lithium scandate (space group I4₁/amd), free carriers (electrons)
functional: HSE06 + spin-orbit coupling
Seebeck coefficient at 900 K and a carrier concentration of 1e+18 cm⁻³: -642 uV/K
Seebeck coefficient at 900 K and a carrier concentration of 1e+19 cm⁻³: -445 uV/K
Seebeck coefficient at 900 K and a carrier concentration of 1e+20 cm⁻³: -259 uV/K
Seebeck coefficient at 900 K and a carrier concentration of 1e+21 cm⁻³: -138 uV/K

Re₄Si₇ (space group Cm), holes
functional: HSE06 + spin-orbit coupling
Seebeck coefficient at 900 K and a carrier concentration of 1e+18 cm⁻³: 19 uV/K
Seebeck coefficient at 900 K and a carrier concentration of 1e+19 cm⁻³: 97 uV/K
Seebeck coefficient at 900 K and a carrier concentration of 1e+20 cm⁻³: 178 uV/K
Seebeck coefficient at 900 K and a carrier concentration of 1e+21 cm⁻³: 53 uV/K

CdBeTe2 (space group Cm), electrons
functional: r2SCAN + spin-orbit coupling
Seebeck coefficient at 900 K and a carrier concentration of 1e+18 cm⁻³: -690 uV/K
Seebeck coefficient at 900 K and a carrier concentration of 1e+19 cm⁻³: -492 uV/K
Seebeck coefficient at 900 K and a carrier concentration of 1e+20 cm⁻³: -299 uV/K
Seebeck coefficient at 900 K and a carrier concentration of 1e+21 cm⁻³: -133 uV/K

AgGeSiP₃ (space group Cm), free carriers (electrons)
functional: r2SCAN + spin-orbit coupling
remark: The undoped crystal's own electrons and holes change the coefficient by 10 μV/K or more up to 10²⁰ per cm³ at 300 K, up to 10²⁰ at 600 K and up to 10²⁰ at 900 K, and the second set's often at heavier doping and lower temperature too. Those values hang on the overlap, and on giving electrons and holes the same relaxation time. r2SCAN can close a real gap. HSE06 gives these bands a gap of 0.31 eV
Seebeck coefficient at 900 K and a carrier concentration of 1e+18 cm⁻³: -61 uV/K
Seebeck coefficient at 900 K and a carrier concentration of 1e+19 cm⁻³: -66 uV/K
Seebeck coefficient at 900 K and a carrier concentration of 1e+20 cm⁻³: -106 uV/K
Seebeck coefficient at 900 K and a carrier concentration of 1e+21 cm⁻³: -119 uV/K

VNb₉O₂₅ (space group I-4), holes
functional: r2SCAN + spin-orbit coupling
remark: The holes are so heavy that they may hop rather than move in bands, which the calculation assumes
Seebeck coefficient at 900 K and a carrier concentration of 1e+18 cm⁻³: 792 uV/K
Seebeck coefficient at 900 K and a carrier concentration of 1e+19 cm⁻³: 593 uV/K
Seebeck coefficient at 900 K and a carrier concentration of 1e+20 cm⁻³: 395 uV/K
Seebeck coefficient at 900 K and a carrier concentration of 1e+21 cm⁻³: 203 uV/K

HgI2-type zinc chloride, free carriers (electrons)
functional: r2SCAN + spin-orbit coupling
Seebeck coefficient at 900 K and a carrier concentration of 1e+18 cm⁻³: -518 uV/K
Seebeck coefficient at 900 K and a carrier concentration of 1e+19 cm⁻³: -321 uV/K
Seebeck coefficient at 900 K and a carrier concentration of 1e+20 cm⁻³: -144 uV/K

o-silicon diphosphide (space group Pbam), holes
functional: r2SCAN + spin-orbit coupling
Seebeck coefficient at 900 K and a carrier concentration of 1e+18 cm⁻³: 690 uV/K
Seebeck coefficient at 900 K and a carrier concentration of 1e+19 cm⁻³: 498 uV/K
Seebeck coefficient at 900 K and a carrier concentration of 1e+20 cm⁻³: 303 uV/K
Seebeck coefficient at 900 K and a carrier concentration of 1e+21 cm⁻³: 126 uV/K

rhombohedral LaOF (space group R-3m), holes
functional: HSE06 + spin-orbit coupling
Seebeck coefficient at 900 K and a carrier concentration of 1e+18 cm⁻³: 784 uV/K
Seebeck coefficient at 900 K and a carrier concentration of 1e+19 cm⁻³: 586 uV/K
Seebeck coefficient at 900 K and a carrier concentration of 1e+20 cm⁻³: 387 uV/K
Seebeck coefficient at 900 K and a carrier concentration of 1e+21 cm⁻³: 188 uV/K